First-principles data

LAK predicts that alpha-quartz SiO2 (P3221) has an electron effective mass m* of 0.49 m0. In experiments on SiO2 (amorphous), the electron mass is 0.5 m_e (film, tunnelling effective mass, thermally grown thin oxide, Fowler-Nordheim tunnelling).